DFT results

compound	space group	theory	remark	result
Sc3Rh2Ag	P4/mmm	MACE-MPA-0 (machine-learned potential)	without LO-TO splitting	highest optical phonon frequency at Γ 231 cm⁻¹
NbMo3	Fm-3m	PBEsol+SOC	-	E_form -0.08 eV per atom